* c-indium(III) oxide, fluorine interstitial complexed with an indium vacancy (F_i–V_In), In site type: 6 × O at mean 2.19 Å, spin polarization 2 μB at q = 0 and 1 μB at q = -1: HISS + one-dimensional multiphonon theory with HSE06 coupling (remark: the same atoms are lower as another defect; one charge is never the lowest (negative U); from an extrapolated curve; other routes probably dominate; such values missed their lab check badly, and real capture can be far faster) direct multiphonon electron capture cross-section at room temperature, charge state 0 5.9e-18 cm²
* rutile titanium dioxide, titanium vacancy (V_Ti), spin-polarized, total moment 1 μB at charge state -1 and 0 μB at charge state -2, not the lowest-energy structure but a metastable one at charge state -2: r2SCAN + one-dimensional multiphonon theory with HSE06 coupling (remark: one charge is never the lowest (negative U); depends on the cell's size; other routes probably dominate; such values missed their lab check badly, and real capture can be far faster) direct multiphonon electron capture cross-section at room temperature, charge state -1 1e-16 cm²
* InGaZnO4 (space group P2/m), Ga on Zn's site next to a vacancy of In, with its cations ordered, on the In site with 6 O neighbours at a mean 2.19 Å, net spin 1 μB at charge -1 and 0 μB at charge -2: HSE06 + one-dimensional multiphonon theory (remark: from an extrapolated curve; near or past the s-wave limit, so it only shows fast capture; such values missed their lab check badly, and real capture can be far faster) direct nonradiative multiphonon hole capture cross section at room temperature, initial charge state -2 1.6e-13 cm², direct nonradiative multiphonon hole capture cross section at T = 150 K, initial charge state -2 3.1e-13 cm², direct nonradiative multiphonon hole capture cross section at T = 450 K, initial charge state -2 1.1e-13 cm², hole trapping coefficient at room temperature via direct multiphonon emission, trap charge state -2 prior to capture 1.3e-06 cm³/s, local Arrhenius activation energy of the cross-section for capturing a hole at charge -2, near 300 K -0.02 eV
* 4H-silicon carbide, vanadium substituting for silicon complexed with arsenic substituting for silicon, on a hexagonal Si lattice site and a quasi-cubic Si lattice site, respectively, total spin moment 1 μB in the +1 charge state and 2 μB in the 0 charge state: r2SCAN + one-dimensional multiphonon theory with HSE06 coupling (remark: other routes probably dominate; such values missed their lab check badly, and real capture can be far faster) direct multiphonon electron capture cross-section at room temperature, charge state +1 1.5e-18 cm², direct nonradiative multiphonon hole capture cross section at room temperature, initial charge state 0 2.8e-20 cm²
* m-hafnia, oxygen vacancy complexed with barium substituting for hafnium (V_O–Ba_Hf), O site type: 3 × Hf at mean 2.08 Å, spin polarization 0 μB at q = 0 and 1 μB at q = -1: HISS + one-dimensional multiphonon theory with HSE06 coupling (remark: such values missed their lab check badly, and real capture can be far faster) direct multiphonon electron capture cross-section at room temperature, charge state 0 8.5e-15 cm²
* silicon (Si), chlorine interstitial complexed with substitutional carbon (Cl_i–C_Si), spin-polarized, total moment 1 μB at charge state 0 and 0 μB at charge state -1, not the lowest-energy structure but a metastable one at charge state 0: HISS + one-dimensional multiphonon theory with HSE06 coupling (remark: it has rearranged away from the named sites; such values missed their lab check badly, and real capture can be far faster) direct multiphonon electron capture cross-section at room temperature, charge state 0 2.1e-16 cm²
* cubic scandia, hydrogen interstitial (H_i), net magnetization 1 μB (q = 0), 0 μB (q = -1): DD-r2SCAN + one-dimensional multiphonon theory with HSE06 coupling (remark: one charge is never the lowest (negative U); such values missed their lab check badly, and real capture can be far faster) direct multiphonon electron capture cross-section at room temperature, charge state 0 1.2e-24 cm²
* tetragonal rutile tin dioxide, phosphorus substituting for oxygen (P_O), net magnetization 1 μB (q = +4), 0 μB (q = +3): HISS + one-dimensional multiphonon theory with HSE06 coupling (remark: it has rearranged away from the named sites; one charge is never the lowest (negative U); the same atoms are lower as another defect; an unsure charge correction; from an extrapolated curve; near or past the s-wave limit, so it only shows fast capture; such values missed their lab check badly, and real capture can be far faster) direct multiphonon electron capture cross-section at room temperature, charge state +4 3.6e-12 cm²
* alpha-quartz silica, native oxygen interstitial complexed with phosphorus substituting for silicon (O_i–P_Si), spin-polarized, total moment 1 μB at charge state 0 and 0 μB at charge state -1, not the lowest-energy structure but a metastable one at charge state -1: HISS + one-dimensional multiphonon theory with HSE06 coupling (remark: from an extrapolated curve; other routes probably dominate; depends on where the coupling is taken; such values missed their lab check badly, and real capture can be far faster) direct nonradiative multiphonon hole capture cross section at room temperature, initial charge state -1 3.9e-24 cm²
* gallium nitride (GaN), gallium vacancy complexed with beryllium substituting for gallium (V_Ga–Be_Ga), spin-polarized, total moment 1 μB at charge state +1 and 0 μB at charge state 0, not the lowest-energy structure but a metastable one at charge state 0: HSE06 + one-dimensional multiphonon theory (remark: the same atoms are lower as another defect; other routes probably dominate; such values missed their lab check badly, and real capture can be far faster) direct multiphonon electron capture cross-section at room temperature, charge state +1 1.4e-18 cm², direct multiphonon electron capture cross-section at 150 K, charge state +1 1.1e-18 cm², direct multiphonon electron capture cross-section at 450 K, charge state +1 2.5e-18 cm², electron capture coefficient C_n at room temperature by direct multiphonon capture, initial charge state +1 3.7e-11 cm³/s, E_a of the electron capture cross section around 300 K, defect initially in charge state +1 0.03 eV
* zinc-blende SiGe (space group F-43m), Cu on Si's site, an ordered alloy, net spin 1 μB at charge 0 and 0 μB at charge -1: HSE06 + one-dimensional multiphonon theory (remark: the spin is unsure; a lower electronic state was found; the carrier changes its orbital on the way; from an extrapolated curve; other routes probably dominate; such values missed their lab check badly, and real capture can be far faster) direct nonradiative multiphonon hole capture cross section at room temperature, initial charge state -1 1.9e-15 cm², direct nonradiative multiphonon hole capture cross section at T = 150 K, initial charge state -1 1.2e-16 cm², direct nonradiative multiphonon hole capture cross section at T = 450 K, initial charge state -1 6.2e-15 cm², hole trapping coefficient at room temperature via direct multiphonon emission, trap charge state -1 prior to capture 3.2e-08 cm³/s, local Arrhenius activation energy of the cross-section for capturing a hole at charge -1, near 300 K 0.09 eV
* alpha-aluminum oxide, cobalt substituting for aluminum (Co_Al), net magnetization 1 μB (q = +1), 0 μB (q = 0): DD-r2SCAN + one-dimensional multiphonon theory with HSE06 coupling (remark: a lower electronic state was found; such values missed their lab check badly, and real capture can be far faster) direct nonradiative multiphonon hole capture cross section at room temperature, initial charge state 0 7.7e-17 cm²
* β-Si3N4 (space group P63/m), B on Si's site next to C on Si's site, net spin 1 μB at charge 0 and 0 μB at charge -1, in a metastable form at charge -1: HISS + one-dimensional multiphonon theory with HSE06 coupling (remark: the pair isn't bound at some charges; from an extrapolated curve; such values missed their lab check badly, and real capture can be far faster) direct nonradiative multiphonon hole capture cross section at room temperature, initial charge state -1 7e-16 cm²
* diamond (carbon), native carbon interstitial (C_i), spin-polarized, total moment 1 μB at charge state -1 and 0 μB at charge state -2, not the lowest-energy structure but a metastable one at charge state -2: HSE06 + one-dimensional multiphonon theory (remark: one charge would lose its carrier to a band; from an extrapolated curve; such values missed their lab check badly, and real capture can be far faster) direct multiphonon electron capture cross-section at room temperature, charge state -1 1.2e-19 cm², direct multiphonon electron capture cross-section at 150 K, charge state -1 2.7e-21 cm², direct multiphonon electron capture cross-section at 450 K, charge state -1 7.4e-19 cm², electron capture coefficient C_n at room temperature by direct multiphonon capture, initial charge state -1 2.1e-12 cm³/s, E_a of the electron capture cross section around 300 K, defect initially in charge state -1 0.13 eV
* hexagonal lanthana, native oxygen interstitial (O_i), spin-polarized, total moment 0 μB at charge state 0 and 1 μB at charge state -1, not the lowest-energy structure but a metastable one at charge state -1: HISS + one-dimensional multiphonon theory with HSE06 coupling (remark: one charge is never the lowest (negative U); from an extrapolated curve; such values missed their lab check badly, and real capture can be far faster) direct multiphonon electron capture cross-section at room temperature, charge state 0 2e-16 cm²